DFT results

## alpha-aluminum(III) oxide, N–vacancy defect pair (N_O–V_Al), charge -1, spin 1/2, about C1 symmetry, nucleus: Al with 5 O at 1.76 to 2.10 Å and 1 N at 2.01 Å, 2.01 Å from the atom with the most spin
HSE06 hybrid DFT results
aluminum-27 nuclear quadrupole coupling eQV_zz/h: 5.85 MHz
η: 0.27
Voronoi atomic spin population ρ: -0.004 electrons
s-orbital spin population in the atom's PAW sphere: -0.002 electrons
local p-channel spin population (PAW-sphere projection): -0.004 electrons

## AlN (aluminium nitride), Si incorporated on the N sublattice (Si_N), charge +2, spin 3/2, about C3v symmetry, nucleus: Al with 4 N at 1.86 to 2.11 Å, 1 Si at 2.42 Å and 3 Al at 2.61 Å, 2.42 Å from the atom with the most spin
DD-PBE0 on HSE06 geometries results
aluminum-27 nuclear quadrupole coupling eQV_zz/h: 12.5 MHz
Voronoi atomic spin population ρ: 0.073 electrons